First-principles data

r2SCAN+rVV10 gives SrNdCuS3 (space group Pnma) (remark: 4f moments left out) a magnetization M of 0.00 μ_B/atom. LDA gives Pt2Ge5 (space group C2/c) a magnetization M of 0.00 μ_B/atom. r2SCAN+U predicts that ZnNiW2O8 (space group P2/c) (remark: the magnetic order is undecided) has a magnetization M of 0.17 μ_B/atom. r2SCAN gives Hf2ZnB2 (space group Cmmm) a magnetization M of 0.00 μ_B/atom. r2SCAN+U gives CaMg4Fe3P16O48 (space group P-1) (remark: the magnetic order is undecided) a magnetization M of 0.06 μ_B/atom. r2SCAN+rVV10 predicts that Ta3In (space group P4/nmm) has a magnetization M of 0.00 μ_B/atom. r2SCAN gives BaSc2O4 (space group C2/c) a magnetization M of 0.00 μ_B/atom. r2SCAN predicts that Hf7As4 (space group C2/m) (remark: the magnetic order is undecided) has a magnetization M of 0.05 μ_B/atom. r2SCAN gives Sc2Se (space group Pnma) (remark: the magnetic order is undecided) a magnetization M of 0.09 μ_B/atom. r2SCAN predicts that TlTi3N2 (space group P63/mmc) has a magnetization M of 0.00 μ_B/atom. HSEsol predicts that Ca8Y7Bi8RhSe32 (space group C2/m) has a magnetization M of 0.00 μ_B/atom. r2SCAN predicts that MgCdSe2 (space group Pna21) has a magnetization M of 0.00 μ_B/atom.